Simulation summary

Compound, Symmetry, Case, Method, Remark, Result
cation-deficient wurtzite Zn0.67Mg0.33O with 6.25% of cation sites vacant to compensate In on 12.5% of cation sites, -, "stress-free, one Zn23Mg16In6O48 SQS, homogeneous ferroelectric reversal along the path through the layered-hexagonal nonpolar reference", HSE06 on r2SCAN+rVV10 geometries, not checked against measurements, switching barrier 18.0 meV per formula unit
gaseous Al(OMe)3, -, name: trimethoxoaluminium, G0W0@ωB97X-D3(BJ)//ωB97X-D3(BJ), not checked against measurements, "binding energy of occupied level 8 (counted from the highest, with levels of like energy grouped) 16.8 eV; binding energy of occupied level 9 (counted from the highest, with levels of like energy grouped) 22.2 eV; binding energy of occupied level 10 (counted from the highest, with levels of like energy grouped) 30.5 eV"
a-InGaO (In:Ga = 1:2), -, "In atom (bonded to 5 O and 1 H; to 6 O without the defect; 2.11 Å from the defect) at interstitial H (charge -1; as H on metal; nearest metals Ga at 1.7 Å, In at 2.1 Å, Ga at 2.5 Å, Ga at 3.1 Å and Ga at 3.4 Å)", HSE06 on r2SCAN geometries, "such values missed their lab check, which had only other elements; a learned potential made the glass; usually not the lowest form at this charge", quadrupole coupling C_Q of ¹¹⁵In -300 MHz
AlN (aluminium nitride), -, "tungsten substitutional on aluminum, charge -1, spin 2, about Cs symmetry, nucleus: Al with 4 N at 1.83 to 1.90 Å, 3.32 Å from the atom with the most spin, mean of 2 alike", r2SCAN on HSE06 geometries, sensitive to the k-mesh; the isotropic part lacks core polarization, isotropic ²⁷Al hyperfine coupling a 10.1 MHz; axial ²⁷Al hyperfine coupling b (A∥ = a + 2b) 0.53 MHz
vacancy on the Si site near the Al2O3-on-4H-SiC(0001) interface, -, "in 4H-SiC, 1.4 Å from C-face Al2O3/4H-SiC(000-1) interface 2, site coordinated by 4 C", r2SCAN, one site in one model; the defect moves or rebonds away from this site; includes a wider rearrangement of the stack; not converged with the cell's size; the same calculation in HSE06 missed its lab check, transition level above valence band of 4H-SiC (+2/0) 2.39 eV
gaseous Sn(CH2tBu)Cl3, -, name: trichloro(neopentyl)tin, binary-encounter-Bethe (BEB) theory on G0W0 levels//ωB97X-D3(BJ), not checked against measurements, "electron-impact ionization rate coefficient (Maxwellian electrons, kT = 2 eV) 4.4e-16 m³/s; electron-impact ionization rate coefficient (Maxwellian electrons, kT = 3 eV) 4.5e-15 m³/s; electron-impact ionization rate coefficient (Maxwellian electrons, kT = 5 eV) 3.4e-14 m³/s; electron-impact ionization rate coefficient (Maxwellian electrons, kT = 10 eV) 1.9e-13 m³/s"
HfZrO4 (hafnium zirconate), Pc, "carbon substitutional on oxygen complexed with a titanium substitutional on hafnium, polar orthorhombic phase, Hf and Zr in alternate (001) planes, charge -1, spin 1/2, on the O site with 2 Hf and 1 Zr at a mean 2.11 Å, about C1 symmetry, nucleus: Hf with 6 O at 2.04 to 2.27 Å and 1 C at 2.25 Å, 2.25 Å from the atom with the most spin", r2SCAN on HSE06 geometries, hardly checked against measurements for such a metal; this charge is never the stable one; the isotropic part lacks core polarization, isotropic ¹⁷⁷Hf hyperfine coupling a -10.6 MHz; axial ¹⁷⁷Hf hyperfine coupling b (A∥ = a + 2b) 0.73 MHz
"isolated Si atom adsorbed on diamond(111) capped by a full monolayer of H, one per top C atom", -, -, transition-state theory on HSE06//r2SCAN+rVV10, "the same calculation in r2SCAN+rVV10 missed its lab check on barriers; the prefactor is assumed, and may be tenfold off; only a scale, as the barrier is under 3 kT", rate per path of hopping in the easiest direction (25 °C) 4.9e+11 s⁻¹; rate per path of hopping in the easiest direction (100 °C) 1e+12 s⁻¹; rate per path of hopping in the easiest direction (250 °C) 2.6e+12 s⁻¹; rate per path of hopping in the easiest direction (400 °C) 4.6e+12 s⁻¹
NbSi2 (niobium disilicide), P6222, "free-standing [0001] nanowire (d = 0.87 nm), wire stoichiometry Nb9Si18, 27 atoms in the 1D unit cell, temperature 300 K, axial current flow", PBEsol on rescaled r2SCAN geometries, not checked against measurements; partly reconstructed from the ideal cut; functionals differ widely on its moments; very sensitive to the Fermi level, ballistic conductance 1.53 G₀; ballistic conductance per cross-sectional area 0.200 ×10¹⁵ S/m²; ratio to the bulk's ballistic conductance per area 0.568; ratio to the bulk's conductivity (at the same constant relaxation time) 0.142
Hf(CH3O)4 + HBr → Hf(CH3O)3Br + CH3OH (gas-phase protonolysis), -, -, ωB97X-D3(BJ), -, reaction entropy at 298 K and 1 bar 14.2 J/(mol K); zero-point contribution to the reaction enthalpy 13.9 kJ/mol
adsorbed Rh(CH3)(PF3)2 on Rh(100), -, -, rev-vdW-DF2, a bond is so stretched that an adsorbate may be little more than its pieces, net Bader charge on the adsorbate -0.17 e; work function change on adsorption (one adsorbate per 1.82 nm²) 0.05 eV; highest harmonic wavenumber of the adsorbate 2995 cm-1
monoclinic HfO2, P21/c, Ag on Hf's site, G₀W₀@r2SCAN + r2SCAN relaxation energies, less sure for a partly filled d or f shell; a charge may not be stable; the host's gap may be too narrow; not converged with the cell's size; not checked against measurements, transition level above valence band (+1/0) 0.98 eV